DFT results

CuSi2P3 (space group Imm2), holes; r2SCAN with spin–orbit coupling (remark: The undoped crystal's own electrons and holes change the coefficient by 10 μV/K or more up to 10²⁰ per cm³ at 300 K, up to 10²⁰ at 600 K and up to 10²⁰ at 900 K, and the second set's often at heavier doping and lower temperature too. Those values, of which some even have their sign reversed, hang on the overlap, and on giving electrons and holes the same relaxation time. r2SCAN can close a real gap. HSE06 gives these bands a gap of 0.27 eV); highest power factor over relaxation time (300 K): 6.8 ×10¹⁰ W/(m K² s); highest power factor over relaxation time (600 K): 13 ×10¹⁰ W/(m K² s); highest power factor over relaxation time (900 K): 16 ×10¹⁰ W/(m K² s)